Task: estimate the r²SCAN result for cubic HfMnRuAl (space group #216).
Answer: net magnetization 0.71 T and spin polarisation at the Fermi level -3 %

Q: What does r²SCAN give for La2Al (space group P-62m)?
A: The net magnetization is 0.12 T and the spin polarisation at the Fermi level is 70 %.

Task: estimate the r²SCAN+U result for trigonal CaNpZrO6 (space group #163).
Answer: net magnetization 0.089 T

Q: What does r²SCAN give for rhombohedral Mg2ZnNpO6 (space group #146)?
A: The net magnetization is 0.10 T.